First-principles data

Calculations on a Ta atom (in C16H40N4Ta, which has no bond to the surface; bonded to 4 N) of reacted Ta(NtBu)(NEt2)3 (turned into C16H40N4Ta (with H from the slab, with no bond to the surface)) on β-Si$_3$N$_4$(0001) surface with 6.0 OH and 6.0 NH groups per nm² (coverage 0.67 × 10¹⁴ cm⁻²) with r2SCAN on r2SCAN+rVV10 geometries (remark: the surface is metastable, as it has a lower form; other products may be lower) yield a ground-state q$_{Bader}$(Ta) of 2.37 e, a Bader charge on core-ionised Ta, counting the hole's positive charge of 2.13 e and a Bader electrons gained by the adsorbate upon core-hole creation (overestimates the charge transfer) of 0.06.

With r2SCAN, we obtain for Ta interstitial in a-Ni$_{50}$Ta$_{50}$ (relaxation started from the biggest holes in the network, averaged over sites) (remark: a learned potential made the glass) a Q$_B$(Ta), relaxed site of 0.64 e, a V$_{Bader}$(Ta) at the energy minimum of 15.5 Å3, a local magnetic moment of Ta in the relaxed position of 0 Bohr magnetons and a first-neighbour distance of the Ta atom at its local energy minimum of 2.46 Å.

With r2SCAN on r2SCAN+rVV10 geometries, we obtain for a surface Ta atom (bonded to H and 10 Ta, and to O of the adsorbate; 0.1 Å above the adsorbate-free surface's top heavy atom) beside reacted OH (split into O (on Ta) and H (on Ta)) on pristine Ta(110) (coverage 0.81 × 10¹⁴ cm⁻²) (remark: other products may be lower) a ground-state q$_{Bader}$(Ta) of 0.56 e and a Bader charge on core-ionised Ta, counting the hole's positive charge of -0.13 e.

With r2SCAN, we obtain for vacancy-mediated migration of Ta in niobium trialuminide (NbAl$_3$) (space group I4/mmm, tetragonal) (replacing aluminum, with an aluminum-site vacancy as its partner) a Bader charge of Ta in the lowest-energy configuration of -0.14 e, a μ(Ta) in the lowest-energy state of 0 Bohr magnetons, a ΔV$_{rel}$ (ground state) of 2.4 Å3, a d$_{min}$(Ta-Nb) in the lowest-energy configuration of 2.75 Å and a d$_{min}$(Ta-Al) in the lowest-energy configuration of 2.83 Å.